Simulation summary

Within DFT (PBEsol), a thin film exposing the (010) face of Ni$_2$Pt (≈11 Å thick, Ni → Pd substitution at the outermost Ni sites) is found to have an E$_{vac}$ − E$_F$ of 5.42 eV.
CrBr$_2$(001) (P4$_2$/mnm, no. 136) (9.4 Å thick) was studied in vdW-DF-cx, where its E$_{vac}$ − E$_F$ equals 4.90 eV.
Sr$_7$Ba$_2$(10-11) (P-3m1, no. 164) (10.5 Å thick) was studied in r2SCAN+D3(BJ)+SOC, where its E$_{vac}$ − E$_F$ equals 2.47 eV.
Within DFT (PBEsol), CrMo$_2$W(110) (P4mm, no. 99) (8.7 Å thick) is found to have an E$_{vac}$ − E$_F$ of 4.75 eV.
Within DFT (PBEsol), AuLaN(100) (P4/nmm, no. 129) (7.3 Å thick) is found to have an E$_{vac}$ − E$_F$ of 3.07 eV.
Within r2SCAN meta-GGA, PdEuGe$_3$(100) (I4mm, no. 107) (6.6 Å thick) is found to have an E$_{vac}$ − E$_F$ of 4.01 eV.
Within HSE06 hybrid DFT, InZr$_4$C$_2$S(11-20) (P-6m2, no. 187) (8.4 Å thick) is found to have an E$_{vac}$ − E$_F$ of 3.00 eV.
Within BEEF-vdW, In$_6$NiMgSr$_2$(10-10) (P-3m1, no. 164) (6.0 Å thick) is found to have an E$_{vac}$ − E$_F$ of 3.59 eV.
SnZnCa(110) (F-43m, no. 216) (4.7 Å thick) was studied in DFT (PBEsol), where its E$_{vac}$ − E$_F$ equals 2.99 eV.
The (010) surface of Ca3PdNi (P21/m) (6.2 Å film) was studied in optPBE-vdW, where its E$_{vac}$ − E$_F$ equals 2.96 eV.
Within DFT-LDA, the (110) surface of TiWCr2N2 (P4mm) (6.2 Å film) is found to have an E$_{vac}$ − E$_F$ of 4.37 eV.
Within HSE06 hybrid DFT, Al$_2$Cu$_4$Ag(100) (I4/mmm, no. 139) (4.5 Å thick) is found to have an E$_{vac}$ − E$_F$ of 4.16 eV.